According to PBEsol, a Li-on-Mn substitution in MnCsAs in P4/nmm (1/8 substitution) (remark: doubtful: the cell's symmetry or starting geometry may have kept it from a lower structure) has a DOS within ~0.4 eV of E$_{F}$ of 0.534 states/eV per atom, a spin polarization around the Fermi energy of 19.86 % and a net magnetic moment of the simulation cell (spin only) of 3.934 μ_B. At the EV93 level, Al$_{9}$CuMo$_{2}$ in P312 shows a DOS within ~0.4 eV of E$_{F}$ of 0.481 states/eV per atom. At the HSE06 level, a Pb-on-Cu substitution in CuO in P4$_{2}$/mmc (x_Pb = 12.5%) shows a DOS within ~0.4 eV of E$_{F}$ of 0.325 states/eV per atom. According to vdW-DF2, a neutral Mg-on-Zn antisite in Mg7Zn in P3m1 (72-atom cell) has a DOS within ~0.4 eV of E$_{F}$ of 0.372 states/eV per atom. According to optB86b-vdW, AlZnCuY$_{3}$Mg$_{3}$ in P$\bar{6}$ has a DOS within ~0.4 eV of E$_{F}$ of 0.787 states/eV per atom. At the r2SCAN+SOC level, Au$_{2}$NiMo in P4mm (remark: doubtful: the cell's symmetry or starting geometry may have kept it from a lower structure) shows a DOS within ~0.4 eV of E$_{F}$ of 0.667 states/eV per atom. According to HSE06, an In-on-Ni substitution in CuAl2-type NiTa$_{2}$ in I4/mcm (1/8 substitution) has a DOS within ~0.4 eV of E$_{F}$ of 0.651 states/eV per atom. According to r2SCAN, Y$_{6}$Ge$_{2}$SnSe$_{3}$ in P$\bar{1}$ has a DOS within ~0.4 eV of E$_{F}$ of 0.221 states/eV per atom. At the PBEsol level, Ga$_{6}$PdRu$_{5}$ in C2/m shows a DOS within ~0.4 eV of E$_{F}$ of 0.621 states/eV per atom. According to HSE06, MnV$_{3}$Zn$_{2}$O$_{8}$ in C2/m has a DOS within ~0.4 eV of E$_{F}$ of 0.007 states/eV per atom and a maximum spin magnetic moment on a single atom of 3.567 μ_B. At the LDA level, a Zn-on-Fe substitution (site 2 of 3) in Ni$_{2}$PtCo$_{3}$Fe$_{6}$ in P4/mmm (x_Zn = 16.7%) shows a DOS within ~0.4 eV of E$_{F}$ of 1.103 states/eV per atom, a spin polarization around the Fermi energy of -63.03 %, a net magnetic moment of the simulation cell (spin only) of 19.68 μ_B and a maximum spin magnetic moment on a single atom of 2.736 μ_B. At the HISS level, a Si-on-Ge substitution in Rh$_{3}$Ge$_{2}$ in P$\bar{3}$m1 (1/12 substitution) (remark: doubtful) shows a DOS within ~0.4 eV of E$_{F}$ of 0.216 states/eV per atom. According to LDA, A15 Mo3Si in Pm-3n has a DOS within ~0.4 eV of E$_{F}$ of 0.495 states/eV per atom. According to PBEsol+D3(BJ), a neutral vacant As site (4-fold site) in AlB$_{3}$P$_{2}$As$_{2}$ in P3m1 (supercell size: 32 atoms) has a DOS within ~0.4 eV of E$_{F}$ of 0.169 states/eV per atom. According to LDA, Mo7Cr in R-3m has a DOS within ~0.4 eV of E$_{F}$ of 0.761 states/eV per atom. At the HSE06 level, an Ag-on-Cu substitution in CuRhTi$_{6}$ in Fmmm (1/4 substitution) shows a DOS within ~0.4 eV of E$_{F}$ of 0.689 states/eV per atom.